First-principles data

r2SCAN+rVV10 gives SiHCl3 adsorbed on the hydroxylated anatase TiO2 (001) surface (4.7 terminal OH nm⁻²) (coverage 0.78 per nm², intact) (remark: not checked against measurements; distant slab atoms move, so it may depend on the cell's size; the real surface's reconstruction is left out) an adsorption energy (negative if bound) of -0.86 eV.
RPBE-D3//r2SCAN+rVV10 gives Si(OMe)4 adsorbed on hydroxylated α-Al2O3(0001), with 15.3 bridging OH per nm² (coverage 0.73 per nm², intact) (remark: not checked against measurements) an adsorption energy (negative if bound) of -0.83 eV.
HSE06-D3//r2SCAN+rVV10 gives adsorption system of TaCl5 on hydroxylated ZrO2(-111) (monoclinic phase), 4.5 bridging OH nm^-2 (coverage 0.75 per nm², intact) (remark: not checked against measurements; a bond of the surface opens) an adsorption energy (negative if bound) of -3.32 eV.
r2SCAN+rVV10 predicts that SF4 adsorbed on α-cristobalite SiO2(101) with 2.4 OSiMe3 and 2.4 OH per nm² (coverage 0.61 per nm², intact) (remark: not checked against measurements; distant slab atoms move, so it may depend on the cell's size; one of several forms of this termination; at best metastable, as a reacted form is lower in r2SCAN+rVV10) has an adsorption energy (negative if bound) of -0.51 eV.
RPBE-D3//r2SCAN+rVV10 predicts that SiMe2(NMe2)2 adsorbed on Si0.5Ge0.5(100)-(2×1), with one Cl on each dimer atom (coverage 0.82 per nm², intact) (remark: not checked against measurements; the gap nearly closes, so it's sensitive to the cell and method; one random arrangement of the alloy) has an adsorption energy (negative if bound) of -0.43 eV.
r2SCAN+rVV10//rev-vdW-DF2 gives incoming Cl atom adsorbed on Ir(111) with 7.8 Cl per nm² already on the surface (1.03 nm² cell) (remark: the same calculation in rev-vdW-DF2 missed its lab check on clean surfaces; the search may have missed a lower arrangement of the layer) an adsorption energy (negative if bound) of -2.36 eV and a change in adsorption energy from the clean surface (positive if weaker) of 1.04 eV.
r2SCAN+rVV10 predicts that iPrOH adsorbed on bare Mo(110) (coverage 0.89 per nm², intact) (remark: this method missed its lab check) has an adsorption energy (negative if bound) of -1.20 eV.
ωB97M-V//r2SCAN+rVV10 gives ZnMe2 adsorbed on fluorinated monoclinic HfO2(-111), with 18.3 F per nm² (coverage 0.76 per nm², intact) (remark: not checked against measurements; the surface is metastable, as it has a lower form) an adsorption energy (negative if bound) of -0.46 eV.
r2SCAN+rVV10 gives Cl adatom on the bare α-MoO3(010) surface (coverage 0.77 per nm²) (remark: not checked against measurements) an adsorption energy (negative if bound) of -0.22 eV and an adsorption energy (against half a free Cl2 molecule) of 1.09 eV.
RPBE-D3//r2SCAN+rVV10 gives Mo(CO)6 adsorbed on 4H-SiC(0001), with one OH on each top Si atom (coverage 1.02 per nm², intact) (remark: not checked against measurements; an idealized termination) an adsorption energy (negative if bound) of -0.38 eV.
r2SCAN+rVV10 gives pyrrole adsorbed on TiN(111), with a full layer of O in the places of the next N (coverage 1.08 per nm², intact) (remark: not checked against measurements; an idealized termination; a bond of the surface opens) an adsorption energy (negative if bound) of -0.60 eV.
HSE06-D3//r2SCAN+rVV10 gives SiMe4 adsorbed on bare β-Ga2O3(010) (coverage 0.73 per nm², intact) (remark: not checked against measurements; the surface is metastable, as it has a lower form) an adsorption energy (negative if bound) of -0.92 eV.